compound, system, functional, remark, electron affinity χ [eV]
BO2N, freestanding sheet, PBEsol, doubtful, 7.27
Sc2Te3, "sheet, +1% uniaxial strain along a shortest lattice vector", HSE06, -, 4.44
AlCl3, "freestanding sheet, strained +3% along both in-plane axes", PW91, -, 2.89
Cd3ZnCl8, sheet, AM05, -, 3.38
As2SeTe2, "sheet, on the lattice of Sb2SeTe2", PBEsol, -, 5.21
Ge4S5Se3, sheet, HSE06, "doubtful: the step to a band edge, which was taken from another method's bands, may not hold here", 5.42
Sb2Se3, sheet, PBE+D3(BJ), -, 4.88
Pb2SSe, sheet, HSE06, doubtful, 2.79
MoSSe, "freestanding sheet, strained +1% along both in-plane axes", HSE06@PBE, doubtful, 3.54
GeYSbTe4, freestanding sheet, PBE, doubtful, 3.63
Bi2MnS4, freestanding sheet, LDA, -, 5.15
PbSnO2, "sheet, +1.5% uniaxial strain along a shortest lattice vector, other dimensions held", HSE06, doubtful, 3.04
GeBi2Te4, "freestanding sheet, strained +0.5% along both in-plane axes", r2SCAN, doubtful, 4.10
BiSbSeTe2, freestanding sheet, PBE0@PBE, doubtful, 4.02
CdSnCl4, sheet, HSE03, -, 3.58
ordered GaSe0.75S0.25, freestanding sheet, SCAN, -, 3.61
ordered Mg0.5Cd0.5Cl2, "freestanding sheet, strained +1.5% along both in-plane axes", revPBE+D3(BJ), -, 3.41
WS2, "freestanding sheet, uniaxial ΔL/L0 = +1% along the in-plane direction orthogonal to a shortest lattice vector", PBE, -, 3.97
GaTe, freestanding sheet, vdW-DF-cx, -, 3.67
CdZnBr4, sheet, PBE, -, 3.54
WTe2, "freestanding sheet, strained +1% along both in-plane axes", PBEsol, -, 3.69
MoCl3, "freestanding sheet, strained +2.4% along both in-plane axes", HSE06@PBE, doubtful, 4.81
HfSe2, freestanding sheet, PBE, -, 4.94
SnMg2Br6, freestanding sheet, PBE, -, 3.44
ordered AlSe0.5S0.5, freestanding sheet, r2SCAN, -, 3.87
ordered GeTe0.5Se0.5, freestanding sheet, r2SCAN, doubtful, 3.45
ordered In0.5Ga0.5S, "freestanding sheet, strained -0.5% along both in-plane axes", RPBE, doubtful, 4.57
Bi2SeTe2, "freestanding sheet, uniaxial ΔL/L0 = +2% along the in-plane direction orthogonal to a shortest lattice vector", PBE, doubtful, 5.01
Hf3Zr2S10, sheet, PBEsol, -, 5.29
PbSe, freestanding sheet, r2SCAN, -, 2.92
ZrSnS4, "sheet, +3% uniaxial strain in its plane, at right angles to a shortest lattice vector, other dimensions held", HSE06@PBE, -, 6.07
In4TeSeS2, "sheet, +2% uniaxial strain in its plane, at right angles to a shortest lattice vector, other dimensions held", r2SCAN, doubtful, 4.46